Simulation summary

## Sc3Cu11 in Immm
r2SCAN meta-GGA results
mass per unit volume: 6.99 g cm⁻³
decomposition energy (negative if stable): 76 meV atom⁻¹
E_coh: 4.05 eV atom⁻¹
density of states at the Fermi level: 0.51 per eV per atom

## Nb2PdSe6 in C2/m
r2SCAN+rVV10 results
mass per unit volume: 6.36 g cm⁻³
decomposition energy (negative if stable): -4 meV atom⁻¹
E_coh: 4.61 eV atom⁻¹
density of states at the Fermi level: 0.17 per eV per atom

## La2CoCuGe2N2 in P-4m2
GGA-PBEsol results
mass per unit volume: 7.53 g cm⁻³
density of states at the Fermi level: 0.43 per eV per atom

## Zn2BeSe3 in Cmc21
r2SCAN meta-GGA results
mass per unit volume: 5.03 g cm⁻³
decomposition energy (negative if stable): 11 meV atom⁻¹
E_coh: 3.26 eV atom⁻¹

## Cu2Be3B in R-3m
GGA-PBEsol results
mass per unit volume: 5.54 g cm⁻³
decomposition energy (negative if stable): 84 meV atom⁻¹
density of states at the Fermi level: 0.16 per eV per atom

## EuZn15Ge16As24P8 in P1
r2SCAN meta-GGA results
mass per unit volume: 5.08 g cm⁻³
decomposition energy (negative if stable): 39 meV atom⁻¹
E_coh: 3.09 eV atom⁻¹

## La2TiN3 in Immm
r2SCAN meta-GGA results
mass per unit volume: 6.43 g cm⁻³
decomposition energy (negative if stable): 115 meV atom⁻¹
E_coh: 6.04 eV atom⁻¹

## NiRhTaTe2 in Pnma
r2SCAN meta-GGA results
mass per unit volume: 9.30 g cm⁻³
decomposition energy (negative if stable): 55 meV atom⁻¹
E_coh: 4.94 eV atom⁻¹
density of states at the Fermi level: 0.65 per eV per atom

## PbV2O7 in R-3c
r2SCAN+U results
mass per unit volume: 3.97 g cm⁻³

## Na7AgTe4 in P42/nmc
r2SCAN+rVV10 results
mass per unit volume: 3.56 g cm⁻³
decomposition energy (negative if stable): 32 meV atom⁻¹
E_coh: 2.71 eV atom⁻¹

## CaHgO2 in R-3m
r2SCAN meta-GGA results
mass per unit volume: 6.56 g cm⁻³
decomposition energy (negative if stable): -110 meV atom⁻¹
E_coh: 3.98 eV atom⁻¹

## LiAgSiS3 in P21/c
r2SCAN+rVV10 results
mass per unit volume: 3.18 g cm⁻³
decomposition energy (negative if stable): 7 meV atom⁻¹
E_coh: 3.97 eV atom⁻¹

## Hf29RuN40 in C2/m
r2SCAN meta-GGA results
mass per unit volume: 10.64 g cm⁻³
decomposition energy (negative if stable): 27 meV atom⁻¹
E_coh: 7.25 eV atom⁻¹

## MnHf29N40 in Cm
r2SCAN meta-GGA results
mass per unit volume: 10.47 g cm⁻³
decomposition energy (negative if stable): 53 meV atom⁻¹
E_coh: 7.19 eV atom⁻¹

## LuZr2TaPbC3 in P-6m2
r2SCAN meta-GGA results
mass per unit volume: 10.46 g cm⁻³
decomposition energy (negative if stable): 15 meV atom⁻¹
E_coh: 6.99 eV atom⁻¹
density of states at the Fermi level: 0.27 per eV per atom

## Ba2Sr4Cd3Mo3O18 in P-3
r2SCAN+rVV10 results
mass per unit volume: 6.18 g cm⁻³
decomposition energy (negative if stable): 13 meV atom⁻¹
E_coh: 5.40 eV atom⁻¹

## Zr3Te4 in P63/m
r2SCAN meta-GGA results
mass per unit volume: 6.08 g cm⁻³
decomposition energy (negative if stable): -19 meV atom⁻¹
E_coh: 4.82 eV atom⁻¹
density of states at the Fermi level: 0.28 per eV per atom

## CaLa2Sb2Te3 in P4/nmm
r2SCAN+rVV10 results
mass per unit volume: 6.27 g cm⁻³
decomposition energy (negative if stable): 15 meV atom⁻¹
E_coh: 4.56 eV atom⁻¹
density of states at the Fermi level: 0.15 per eV per atom

## Hf6Zr7AsN12 in P-6m2
GGA-PBEsol results
mass per unit volume: 10.27 g cm⁻³
decomposition energy (negative if stable): 35 meV atom⁻¹
density of states at the Fermi level: 0.18 per eV per atom

## HgZn6O7 in C2
r2SCAN+rVV10 results
mass per unit volume: 6.78 g cm⁻³
decomposition energy (negative if stable): 34 meV atom⁻¹
E_coh: 3.66 eV atom⁻¹

## CaSbAsO6 in P312
r2SCAN+rVV10 results
mass per unit volume: 5.00 g cm⁻³
decomposition energy (negative if stable): 17 meV atom⁻¹
E_coh: 4.84 eV atom⁻¹

## BaO6 in Ccce
r2SCAN+rVV10 results
mass per unit volume: 3.87 g cm⁻³
decomposition energy (negative if stable): 186 meV atom⁻¹
E_coh: 3.54 eV atom⁻¹

## Zr5Sn3O in P63/mcm
r2SCAN meta-GGA results
mass per unit volume: 7.74 g cm⁻³
decomposition energy (negative if stable): 13 meV atom⁻¹
E_coh: 5.71 eV atom⁻¹
density of states at the Fermi level: 0.55 per eV per atom

## SnNbS2 in P21/c
r2SCAN+rVV10 results
mass per unit volume: 5.47 g cm⁻³
decomposition energy (negative if stable): 73 meV atom⁻¹
E_coh: 5.04 eV atom⁻¹
density of states at the Fermi level: 0.50 per eV per atom
measured: SnNbS2 (P63/mmc): density = 5.51 g/cm³ (X-ray density, X-ray powder diffraction)